Task: estimate the MACE-MPA-0 (machine-learned potential) result for Pd2Cu2Sn [I4mm, tetragonal].
Answer: enthalpy of formation -0.19 eV per atom

Task: estimate the r²SCAN result for VPtGa [P63/mmc, hexagonal] (remark: not the ground state; doubtful).
Answer: enthalpy of formation -0.51 eV per atom

Q: What does PBEsol give for WPt5Al4 [P4/mmm]?
A: The enthalpy of formation is -0.76 eV per atom.

Task: estimate the r²SCAN result for CaZnGa2 [R-3m, rhombohedral].
Answer: enthalpy of formation -0.37 eV per atom